A neutral C monovacancy (V_C) (site 3 of 3) in C3HfN3Nb5 in P3m1, #156 (48-atom supercell, referenced to the pure elements) was studied in vdW-DF3-opt1 (remark: doubtful: it includes the strain energy of another functional's geometry), where its energy of formation equals 1.22 eV.
Within LDA, a neutral As monovacancy (V_As) in AsLa2Se in P4/mmm, #123 (32-atom supercell, referenced to the pure elements) (remark: doubtful: it includes the strain energy of another functional's geometry) is found to have an energy of formation of 3.78 eV.